Simulation summary

Compound	Space group	Case	Functional	Result
B2 LuZn	Pm-3m, #221	-2.4% biaxial strain parallel to (001), zero out-of-plane strain	r2SCAN meta-GGA	mean NN distance 2.954 Å; shortest bond length from Zn to its first coordination sphere 2.954 Å; maximum first-shell bond length around zinc 2.954 Å
monoclinic TlCu3Se2 (thallium copper selenide)	C2/m, #12	+3% biaxial strain parallel to (001), zero out-of-plane strain	HSE06 hybrid DFT	mean NN distance 2.581 Å; shortest bond length from Se to its first coordination sphere 2.409 Å; maximum first-shell bond length around selenium 2.847 Å
hexagonal MnMoIr6 intermetallic	P-6m2, #187	↑↑↓	DFT (PBEsol)	mean NN distance 2.674 Å
AgAu5In2	Pmm2	on the lattice of CoAu5In2	r2SCAN meta-GGA	mean NN distance 2.876 Å; average distance from the Ag site to its 12 nearest neighbors 2.925 Å
tetragonal Sc2Ag intermetallic	I4/mmm, #139	lattice parameters set to Sc2Zn values	r2SCAN meta-GGA	mean NN distance 2.916 Å; average distance from the Ag site to its 8 nearest neighbors 2.916 Å
tetragonal C2ZnN2	I-42d, #122	lattice parameters set to C2HgN2 values	HSE06+D3	mean NN distance 1.321 Å; average distance from the Zn site to its 2 nearest neighbors 1.980 Å
tetragonal ordered Cs0.5K0.5CaSb	P4mm, #99	lattice parameters set to CsKCa2Bi2 values	HSE06 hybrid DFT	mean NN distance 3.441 Å; average distance from the Sb site to its 4 nearest neighbors 3.202 Å
monoclinic BiAs3Se6	P21/m, #11	+1.5% biaxial strain parallel to (001), zero out-of-plane strain	HSE06 hybrid DFT	mean NN distance 2.515 Å; shortest bond length from Bi to its first coordination sphere 2.750 Å; maximum first-shell bond length around bismuth 3.887 Å